Simulation summary

[Boltzmann transport with scattering in proportion to the density of states (r2SCAN's bands fitted to HSE06's, with spin-orbit coupling)] tetragonal CuCdAuSiTe4 [I-4], temperature: 300, bands: hse06, doping: 19: S (n_e = 10¹⁹ cm⁻³, T = 300 K, τ⁻¹ ∝ DOS) = -15 uV/K, Seebeck coefficient at 300 K and a hole concentration of 10¹⁹ cm⁻³ (scattering rate proportional to the DOS) = 110 uV/K
[Boltzmann transport with scattering in proportion to the density of states (r2SCAN's bands fitted to HSE06's, with spin-orbit coupling)] B2O3 [Pbcn], temperature: 300, bands: hse06, doping: 19: S (n_e = 10¹⁹ cm⁻³, T = 300 K, τ⁻¹ ∝ DOS) = -190 uV/K, Seebeck coefficient at 300 K and a hole concentration of 10¹⁹ cm⁻³ (scattering rate proportional to the DOS) = 531 uV/K
[Boltzmann transport with scattering in proportion to the density of states (r2SCAN's bands fitted to HSE06's, with spin-orbit coupling)] NaLiTlSb [P4/nmm], temperature: 300, bands: hse06, doping: 19: S (n_e = 10¹⁹ cm⁻³, T = 300 K, τ⁻¹ ∝ DOS) = -103 uV/K, Seebeck coefficient at 300 K and a hole concentration of 10¹⁹ cm⁻³ (scattering rate proportional to the DOS) = 262 uV/K